revPBE run on Pb3ZrTi2O9 [Pm], +1.5% biaxial strain in the (001) plane (remark: doubtful) finished: electron effective mass = 1.02 m₀
r2SCAN run on zinc-blende AlP finished: density ρ = 2.341 g cm⁻³, average nearest-neighbour interatomic distance = 2.372 Å, unit cell dimension a = 5.479 Å, d_min(Al–any atom) = 2.372 Å [experiment: density = 2.4 g/cm³ (cubic, 300 K), a = 5.451 Å (sphalerite, 298 K)]